DFT results

At the r²SCAN+rVV10 shifted to the HSE06 gap level, KCrS3 (Immm) shows a n∞ of 2.54, a clamped-ion dielectric permittivity ε(∞) of 6.45, a real refractive index (589 nm) of 3.01, an optical birefringence (λ → ∞) of 0.536, a birefringence value (Δn) at λ = 589 nm of 0.996 and a lowest photon energy with direct absorption coefficient α_dir ≥ 1 μm⁻¹ of 2.31 eV.
At the r²SCAN+U+rVV10 shifted to the HSE06 gap level, Na2Fe2Cl7 (P2_1) shows a n∞ of 1.72, a clamped-ion dielectric permittivity ε(∞) of 2.96, a real refractive index (589 nm) of 1.78, an optical birefringence (λ → ∞) of 0.030, a birefringence value (Δn) at λ = 589 nm of 0.043 and a lowest photon energy with direct absorption coefficient α_dir ≥ 1 μm⁻¹ of 2.96 eV.
According to r²SCAN+rVV10 shifted to the HSE06 gap, AuAlSe2 (Ibam) has a n∞ of 2.64, a clamped-ion dielectric permittivity ε(∞) of 6.98, a real refractive index (589 nm) of 2.90, an optical birefringence (λ → ∞) of 0.206, a birefringence value (Δn) at λ = 589 nm of 0.429 and a lowest photon energy with direct absorption coefficient α_dir ≥ 1 μm⁻¹ of 2.28 eV.
According to r²SCAN+rVV10 shifted to the HSE06 gap, galena (lead sulfide) (Fm-3m) has a n∞ of 3.71, a clamped-ion dielectric permittivity ε(∞) of 13.7, a real refractive index (589 nm) of 4.49, a lowest photon energy with direct absorption coefficient α_dir ≥ 1 μm⁻¹ of 0.94 eV, a calculated onset–gap separation (E_onset − E_gap) of 0.13 eV and a lowest photon energy with direct absorption coefficient α_dir ≥ 10 μm⁻¹ of 1.99 eV. Measurements on it find a refractive index of 3.9 (at 589 nm) and an electronic permittivity of 17.2 (NaCl type, 300 K).